First-principles data

At the r²SCAN level, a substitutional Re impurity at the C site (Re$_{C}$) in 4H-silicon carbide (4H polytype, quasi-cubic (k) C site, charge +1, 2 unpaired electrons, Re relaxed off the site) shows an off-center displacement of Re of 0.94 angstrom.